Q: What does HSE06 give for rhombohedral ordered Si0.125Ge0.875N2 in R-3, #148?
A: The ΔE_mix vs. Pa-3 SiN2 and Pa-3 GeN2 is 8.100 meV atom⁻¹.

Task: estimate the HSE06 result for triclinic ordered Si0.625Ge0.375N2 in P-1, #2.
Answer: ΔE_mix vs. Pa-3 SiN2 and Pa-3 GeN2 17.23 meV atom⁻¹